Within r²SCAN, for its lowest face, β-PbO2 (P42/mnm) is found to have a surface energy of 0.81 J/m^2 and an ionisation potential (IP) of the facet of 7.79 eV.